transition-state theory on ωB97M-V//r2SCAN+rVV10 predicts that the reaction O-VOCl2* + H2O → O-VCl2(OH)2* (addition across a double bond; following O-H* + VOCl3 → O-VOCl2* + HCl; the grafted V is bonded to one O of the surface) on α-cristobalite SiO2(101) with single silanols (one OH per surface Si) at 4.9 per nm² (1.63 nm² cell) (remark: not checked against measurements) has a base-10 logarithm of the per-site rate (s⁻¹, per free site) of barrier crossing from the gas at 1 Torr and 100 °C of -9.2, a base-10 logarithm of the per-site rate (s⁻¹, per free site) of barrier crossing from the gas at 1 Torr and 200 °C of -7.1, a base-10 logarithm of the per-site rate (s⁻¹, per free site) of barrier crossing from the gas at 1 Torr and 300 °C of -5.8, a base-10 logarithm of the per-site rate (s⁻¹, per free site) of barrier crossing from the gas at 1 Torr and 400 °C of -4.9, a log10 of the rate constant in s⁻¹ from the adsorbed state at 100 °C of -6.5 and a log10 of the rate constant in s⁻¹ from the adsorbed state at 200 °C of -2.8.
transition-state theory on HSE06-D3(BJ)//r2SCAN+rVV10 gives the etch step (*Ge)2(*SiH)Ge• + C2F6(g) → (*Ge)2(*SiH)GeF + CF3(CF2)(g) (the dangling bond taking F from C2F6) on H-terminated Si0.5Ge0.5(100)-(2×1) with one H per dimer atom (1.22 nm² cell) (remark: this method missed its lab check on barriers; one random arrangement of the alloy; semilocal DFT tends to lower or remove radicals' barriers) a log10 reaction rate (s⁻¹ per free site, from gas, 1 Torr, 25 °C) of -20.4, a log10 reaction rate (s⁻¹ per free site, from gas, 1 Torr, 250 °C) of -10.5, a log10 reaction rate (s⁻¹ per free site, from gas, 1 Torr, 600 °C) of -5.0, a log10 of the rate constant in s⁻¹ for reaction from the adsorbed state at 25 °C of -12.0 and a log10 of the rate constant in s⁻¹ for reaction from the adsorbed state at 250 °C of -1.2.